When Sr8Fe7WO24 (Pm-3m, cubic) is calculated with r2SCAN+U, the mass that the first step gives off as O2 is 1.2 %.